Computed values

crystal; space group; case; method; electron work function [eV]
Al3Fe2Ru(110) surface; P4/mmm; 8.2 Å film; DFT-PBEsol; 4.7
V2IrTe6; C2/m; (100) surface, 9.6 Å film; DFT (LDA); 5.1